DFT results

At the r2SCAN meta-GGA level, tetragonal Ca2Ag4Zn3Al in P-4m2 shows a zz component of the Ca electric-field-gradient tensor in its principal axis system of 1.07 ×10²¹ V/m², a Ca quadrupolar asymmetry parameter ηQ of 0.04, a magnitude of the Ca quadrupole coupling constant of 1.06 MHz, a highest nuclear quadrupole resonance frequency of calcium of 0.226 MHz, a zz component of the Al electric-field-gradient tensor in its principal axis system of -1.55 ×10²¹ V/m² and an Al quadrupolar asymmetry parameter ηQ of 0.00. According to r2SCAN+SOC, trigonal InAlW2O8 in P-3m1 has a hole-band spin splitting of 0.00 meV, a VB spin-splitting coefficient α of 0.00 eV Å, a spin-splitting energy ΔE (CB) of 0.00 meV and a linear spin-splitting coefficient of the conduction band of 0.00 eV Å. According to r2SCAN meta-GGA, monoclinic Nd4Mg3Co2 in P2/m has a total magnetic moment without the 4f contribution of 0.00 μB per formula unit. According to r2SCAN meta-GGA, La3Ir2 in R-3 has a number of electrons in occupied 5d states per La atom of 2.1, a lanthanum 5d band centre (filled states only, Fermi level at zero) of -2.39 eV, a number of electrons in occupied 4f states per La atom of 0.2, a lanthanum 4f band centre (filled states only, Fermi level at zero) of -2.02 eV, a number of electrons in occupied 5d states per Ir atom of 8.1 and an iridium 5d band centre (filled states only, Fermi level at zero) of -2.45 eV. According to r2SCAN meta-GGA, tetragonal Ca2OsO6 in P4_2/mnm has a calculated Eg^dir of 1.17 eV and a calculated band gap including spin-orbit coupling of 1.09 eV. At the r2SCAN meta-GGA level, triclinic Cu6Au2Zn3 in P-1 shows a Zn–Zn nearest-neighbor distance of 2.46 Å, a Cu–Cu nearest-neighbor distance of 2.48 Å and a Cu–Au nearest-neighbor distance of 2.58 Å. At the r2SCAN meta-GGA level, cubic HfZrZn2 in Fm-3m (remark: metallic, and in good metals electrons carry most of the heat) shows an electronic heat conductivity λe at room temperature by the Wiedemann–Franz–Lorenz law of 30 W/(m K), a bulk-to-shear modulus ratio of 2.25, a compressional wave velocity of 4.55 km s⁻¹, a shear sound velocity of 2.40 km s⁻¹, an average sound velocity of 2.69 km s⁻¹, a characteristic Debye temperature Θ of 305 K and a κL,min of 0.76 W/(m K). According to r2SCAN shifted to the HSE06 gap, monoclinic Rb2OsO2F4 in C2/m has a direct absorption edge (α = 1 μm⁻¹) of 3.39 eV, a calculated absorption onset relative to the band gap of 0.20 eV, a direct absorption edge (α = 10 μm⁻¹) of 5.65 eV, a direct absorption coefficient at 589 nm of 0.00 per μm and an ideal PCE at 0.5 μm absorber thickness (direct transitions only) of 1.2 %. According to r2SCAN meta-GGA, SrLa5 in P4/mmm has a density of states at the Fermi level of 0.79 per eV per atom. At the r2SCAN meta-GGA level, orthorhombic K2ZnGe2O6 in C222_1 shows a number of electrons in occupied 3p states per K atom of 6.0, a K 3p-band center vs. VBM (occupied states) of -11.57 eV, a number of electrons in occupied 3d states per Zn atom of 9.9, a Zn 3d-band center vs. VBM (occupied states) of -3.70 eV, a number of electrons in occupied 4s states per Ge atom of 0.5 and a Ge 4s-band center vs. VBM (occupied states) of -6.97 eV. According to r2SCAN meta-GGA, orthorhombic TiAuGa in Cmcm has a Ga–Ga nearest-neighbor distance of 2.63 Å, an Au–Ga nearest-neighbor distance of 2.68 Å and a Ti–Au nearest-neighbor distance of 2.77 Å. According to r2SCAN meta-GGA, LaRhPdSn2 in P4/nmm has a N(EF) with SOC of 0.49 per eV per atom. At the r2SCAN meta-GGA level, tetragonal Ni9AlAs2 in P4/mmm shows a partial DOS of Ni 3d states at EF per eV and Ni atom of 0.51, a partial DOS of Al 3p states at EF per eV and Al atom of 0.086, a partial DOS of As 4s states at EF per eV and As atom of 0.010 and a partial DOS of As 4p states at EF per eV and As atom of 0.29. According to r2SCAN meta-GGA, tetragonal Ag2AuSnS4 in I-42m has an imaginary part of the interband dielectric function at 0.5 eV of 15, an imaginary part of the interband dielectric function at 0.75 eV of 7.9, an imaginary part of the interband dielectric function at 1 eV of 6.0, an imaginary part of the interband dielectric function at 1.25 eV of 1.5, an imaginary part of the interband dielectric function at 1.5 eV of 1.1 and an imaginary part of the interband dielectric function at 2 eV of 4.2. According to r2SCAN+rVV10 shifted to the HSE06 gap, Zn3In2S6 in P3m1 has a refractive index extrapolated to infinite wavelength of 2.63, an ε∞ of 6.93, a n at 589 nm of 2.68, a double refraction at long wavelengths of 0.164, a birefringence at 589 nm of 0.086 and a direct absorption edge (α = 1 μm⁻¹) of 0.83 eV. At the r2SCAN meta-GGA level, orthorhombic CaAgAl4 in Cmcm (remark: metallic, and in good metals electrons carry most of the heat) shows a bulk-to-shear modulus ratio of 1.57, a compressional wave velocity of 6.04 km s⁻¹, a shear sound velocity of 3.55 km s⁻¹, an average sound velocity of 3.93 km s⁻¹, a characteristic Debye temperature Θ of 436 K and a κL,min of 1.0 W/(m K).